{"compound": "monoclinic V3SbS6", "space_group": "Cm", "method": "r2SCAN", "mean atomic volume [Å³ per atom]": 19}
{"compound": "hexagonal Al2Th3Si3H", "space_group": "P-62m", "method": "r2SCAN", "formation energy from the elements [eV/atom]": -0.6}
{"compound": "AlVO4", "space_group": "I41/a", "method": "r2SCAN", "remark": "without LO-TO splitting", "top zone-centre optical mode [cm^-1]": 875}
{"compound": "B1 ScSb", "system": "wavelength: 633, thickness: 10", "method": "r²SCAN+rVV10", "C* (CIE L*C*h)": 1, "flat-surface solar absorptance [%]": 55, "visible light transmittance of a film 10 nm thick [%]": 29, "width of the photon-energy range with indefinite permittivity [eV]": 0.00, "reflectivity difference ΔR between polarisations at λ = 633 nm [points]": 0}